First-principles data

1. CuBe2AlS4 (space group Pc): r2SCAN meta-GGA calculated band gap 3.1 eV
2. Rb2Te3 (space group Immm, No. 71): HSE06 hybrid DFT calculated band gap 1.2 eV